Simulation summary

Within rev-vdW-DF2, the band of the rock of SiH3 bonded to Si (mixed with the motion of the slab's own bonds; 4 modes per cell) at the reacting site after the step Si2H6(g) → SiH3* + SiH3* (at the two atoms of one dimer (bare Si and bare Si)) on Si(001)-2×1 with all other surface sites capped by H (2.4 nm² supercell) (remark: not checked against measurements; the product may have lower forms) is found to have a surface-normal component of the infrared intensity per cell of 0.8 km/mol.

Within DFT (PBEsol), the band of the antisymmetric deformation of CH3 bonded to N (8 modes per cell) at the reacting site after the step O-H* + HfCp(NMe2)3 → O-Hf(C5H5)(NMe2)2* + HNMe2 on α-cristobalite SiO2(101) with 4.9 single silanols per nm² (1.6 nm² cell) (remark: not checked against measurements; the product may have lower forms) is found to have a surface-normal component of the infrared intensity per cell of 44 km/mol.